Simulation summary

TlYS2 in R-3m
functional: r2SCAN+rVV10
m_e*: 0.94 m_0

GaSnO(BO3) in Pnma
functional: r2SCAN
m_e*: 0.84 m_0

rhombohedral LiNbO3 in R3c
functional: r2SCAN
m_e*: 1.72 m_0

α-ZrNI
functional: r2SCAN+D4
m_e*: 0.47 m_0